Simulation summary

Calculations on dinickel boride (I4/mcm) with PBEsol yield a density of states within about 0.4 eV of the Fermi level of 0.652 states/eV per atom.
With r²SCAN, we obtain for a Mg-for-Ag substitution (site 3 of 3) in ZrAg5 (P4/mmm) (on 1 of 20 sublattice sites) a density of states within about 0.4 eV of the Fermi level of 0.493 states/eV per atom.
With HSE06, we obtain for a neutral native La interstitial in La2Pt3AuAl4 (P-4m2) (40 atoms per supercell) a density of states within about 0.4 eV of the Fermi level of 0.430 states/eV per atom.
With r2SCAN+rVV10, we obtain for Co2AlGe (P4/mmm) a density of states within about 0.4 eV of the Fermi level of 0.476 states/eV per atom.
With HSE06, we obtain for a neutral Ta-on-Ga antisite in TaPt6Ga (P4/mmm) (32-atom cell) a density of states within about 0.4 eV of the Fermi level of 0.346 states/eV per atom.
With HSE06, we obtain for Mn substituting for Ag in Ag3AsO4 (P-43n) (1 in 12) a density of states within about 0.4 eV of the Fermi level of 0.048 states/eV per atom, a spin polarisation near the Fermi level of -0.61 %, a net spin moment of the cell of 4.999 μB and a largest spin moment on one atom of 4.322 μB.
Calculations on a neutral native Si interstitial in La2Pt4AlSi3 (C222) (30 atoms per supercell) with PBEsol yield a density of states within about 0.4 eV of the Fermi level of 0.444 states/eV per atom.
With MS1, we obtain for a neutral Ti vacancy (next to 2 Ga, 8 Ti and 2 Zn) in Ti6ZnGa (P4/mmm) (32 atoms per supercell) a density of states within about 0.4 eV of the Fermi level of 1.137 states/eV per atom.
With HISS, we obtain for a Ca-for-Sr substitution in SrPd2Al (R-3m) (on 1 of 8 sublattice sites) a density of states within about 0.4 eV of the Fermi level of 0.362 states/eV per atom.
Calculations on Ba2RhAuN (P4/mmm) with r²SCAN yield a density of states within about 0.4 eV of the Fermi level of 0.387 states/eV per atom, a shear modulus (Hill average) of 29.15 GPa, a Young's modulus (Hill average) of 76.12 GPa, an elastic constant C11 of 100.7 GPa, an elastic constant C12 of 29.16 GPa and an elastic constant C13 of 30.89 GPa.
With r2SCAN+SOC, we obtain for a neutral B vacancy in Ir3B2 (Fdd2) (30-atom cell) a density of states within about 0.4 eV of the Fermi level of 0.607 states/eV per atom.
Calculations on Sr2NiPt5Ga8 (Imma) (distant dopant pair) with rev-vdW-DF2 yield a density of states within about 0.4 eV of the Fermi level of 0.441 states/eV per atom.
With r2SCAN+SOC, we obtain for an Al-for-In substitution (site 2 of 2) in Ti4AuIn3 (P4/mmm) (on 1 of 12 sublattice sites) a density of states within about 0.4 eV of the Fermi level of 0.855 states/eV per atom.
With PBEsol, we obtain for an As-for-Si substitution in Cr4Al13Si4 (I-4m2) (on 1 of 8 sublattice sites) a density of states within about 0.4 eV of the Fermi level of 0.393 states/eV per atom, a spin polarisation near the Fermi level of 1.30 %, a net spin moment of the cell of 2.082 μB and a largest spin moment on one atom of 0.228 μB.
With PBEsol, we obtain for NbW2MoCo8 (P-4m2) a density of states within about 0.4 eV of the Fermi level of 1.555 states/eV per atom, a spin polarisation near the Fermi level of -8.92 % and a largest spin moment on one atom of 0.334 μB.
With LDA, we obtain for NbMo5CN5 (Pm) a density of states within about 0.4 eV of the Fermi level of 0.439 states/eV per atom.
With vdW-DF-cx, we obtain for YPt5Pd2 (Pbam) a density of states within about 0.4 eV of the Fermi level of 1.074 states/eV per atom.
Calculations on an Al-for-B substitution in hR24-tungsten triboride (R-3m) (on 1 of 24 sublattice sites) with HISS yield a density of states within about 0.4 eV of the Fermi level of 0.079 states/eV per atom.
Calculations on Ge substituting for Si in Nb5Si3 (P63/mcm) (1 in 12) with HSE06 (remark: doubtful: the cells may differ in a second way, such as a distortion that only some of them made, so their differences needn't come from the stated change) yield a density of states within about 0.4 eV of the Fermi level of 0.402 states/eV per atom.
Calculations on neutral antisite Cu on the Au sublattice in AuCu3 (P6_3/mmc) (24 atoms per supercell) with LDA (remark: doubtful) yield a density of states within about 0.4 eV of the Fermi level of 0.332 states/eV per atom.
Calculations on HfPtSe3Te (C2/m) with MS-B86bl yield a density of states within about 0.4 eV of the Fermi level of 0.216 states/eV per atom.
Calculations on ordered ScZrSe0.5S2.5 (Pm) with SCAN yield a density of states within about 0.4 eV of the Fermi level of 0.260 states/eV per atom.
Calculations on a Ga-for-Si substitution in Pt3Pd3Ge2Si (P-6) (16.7% Ga substitution) with PBEsol yield a density of states within about 0.4 eV of the Fermi level of 0.225 states/eV per atom.
With PBEsol, we obtain for In2GaSb3 (C2/m) a density of states within about 0.4 eV of the Fermi level of 0.380 states/eV per atom.